First-principles data

Crystal	Space group	Case	Theory	Remark	Result	measured
Ti2FePdSb2	No. 122	at 2.5 GPa	hybrid DFT (HSE06)	-	calculated lowest direct bandgap 1.367 eV	-
Bi2O2Se	I4/mmm	+1.5% shear strain between [001] and [100]	HISS+SOC	-	calculated Eg 1.2 eV	-
LaCu3Al2	No. 191	-	r²SCAN+rVV10	doubtful	DOS near EF (about ±0.2 eV) 0.424 states/eV per atom	-
Mo4SeTe7	No. 6	-	GW (G0W0@PBE)	-	calculated lowest direct bandgap 1.111 eV	-
MgLi2SiS4	No. 5	-	PET-MAD-S 1.6 (machine-learned potential)	-	energy relative to the I-42m ordering -8.955 meV atom⁻¹	-
Ta4Ir5P5	No. 82	-	hybrid DFT (HSE06)	-	calculated lowest direct bandgap 1.745 eV	-
BaYMn4P4	No. 123	-	SevenNet-l3i5 (machine-learned potential)	-	Voigt–Reuss–Hill shear modulus 52.08 GPa; Young's modulus (Voigt–Reuss–Hill average) 132.3 GPa; C11 186.9 GPa; C12 72.49 GPa; C13 65.50 GPa; C33 111.5 GPa	-
TiTa2SiC4	No. 160	-	DFT-PBEsol	-	DOS near EF (about ±0.2 eV) 0.228 states/eV per atom	-
V3W6Mo2	C2/m	-	DFT (LDA)	-	DOS near EF (about ±0.4 eV) 0.519 states/eV per atom	-
Al7AsSb6	No. 119	-	DFT-PBEsol	-	Voigt–Reuss–Hill shear modulus 30.01 GPa; Young's modulus (Voigt–Reuss–Hill average) 76.36 GPa; C11 101.7 GPa; C12 24.37 GPa; C13 42.00 GPa	-
CrIrTe	No. 63	-	SCAN+rVV10	-	formation energy from the elements -0.2 eV atom⁻¹	-
C18H14O2Se2	P-1	-	optB88-vdW	-	calculated Eg 0.7 eV	-
CoNi	Pnma	-	DFT (r2SCAN)	-	DOS near EF (about ±0.2 eV) 0.672 states/eV per atom; near-EF spin polarization -61.13 %; largest single-site spin moment (m_max) 1.990 Bohr magnetons	CoNi (Fm-3m): ordered moment = 1.8 μB (for Co, neutron diffraction)
Na2ScBiSe2S2	P2/m	+1.5% biaxial strain in the (001) plane	HSE06+BSE	-	binding energy of the first direct exciton 0.343 eV	-
rock-salt yttrium monosulfide	-	-	DFT (r2SCAN)	without LO-TO splitting	highest phonon wavenumber at q = 0 (without LO–TO splitting) 291 cm-1	-
lutetium polonide	No. 194	-	r²SCAN+rVV10	-	DOS near EF (about ±0.2 eV) 0.649 states/eV per atom	-
Zr3TeSeS4	-	2D slab	DFT (r2SCAN)	doubtful	conduction-band effective mass 0.49 mₑ	-
Sc4CSeS2	Cmme	-	DFT-PBEsol	-	formation energy from the elements -1.6 eV atom⁻¹	-
ReTe2Cl12	No. 2	-	hybrid DFT (HSE06)	-	calculated Eg 2.3 eV	-
CuAl8	No. 139	-	MACE-MPA-0 (machine-learned potential)	-	volume per atom 16 Å³ per atom	-
W2Si3C5	Imm2	-1.5% uniaxial strain along [010]	DFT (LDA)	-	DOS near EF (about ±0.2 eV) 0.431 states/eV per atom	-
Y3TaSe7	Cmcm	-	DFT (r2SCAN)	-	D_calc 5.674 g/cm³; nearest-neighbor distance averaged over all atoms 2.672 Å; unit-cell parameter a 9.263 Å; b-axis lattice constant 13.23 Å; cell parameter along the c axis 9.555 Å; mean first-shell distance ⟨R⟩ for the Se site 2.745 Å	-
K3SiTe3	No. 12	-	DFT (r2SCAN)	-	Voigt–Reuss–Hill shear modulus 9.73 GPa; Young's modulus (Voigt–Reuss–Hill average) 24.28 GPa; ν (Hill average) 0.247; longitudinal wave velocity of the polycrystalline aggregate 2.956 km s⁻¹; transverse sound velocity vt of the polycrystalline aggregate 1.714 km s⁻¹	-
CdBe2S3	No. 9	-	DFT (r2SCAN)	-	strong-absorption onset (α = 10 μm⁻¹) 4.234 eV; reflectance R at λ = 589 nm 17.50 %; refractive index at 589 nm 2.438; 589 nm extinction coefficient 0.000; refractive index at 193 nm 3.203; 193 nm extinction coefficient 1.416	-